First-principles data

| crystal | space group | system | method | remark | local Arrhenius slope −k_B ∂ln D/∂(1/T) at 300 °C for net-transport, non-tracer D of Si along c [eV] | log10 D_Si (cm²/s) at 100 °C, ∥ c, net transport, not tracer | log10 D_Si (cm²/s) at 300 °C, ∥ c, net transport, not tracer | log10 D_Si (cm²/s) at 400 °C, ∥ c, net transport, not tracer |
|---|---|---|---|---|---|---|---|---|
| TiSi2 | No. 63 | no deviation from stoichiometry | RPBE + transition-state theory with r²SCAN vibrations | the same calculation in r2SCAN missed its lab check on diffusion in compounds; leaves out a mechanism that could be faster; a lower path may exist | 1.07 | -16.9 | -11.9 | -10.5 |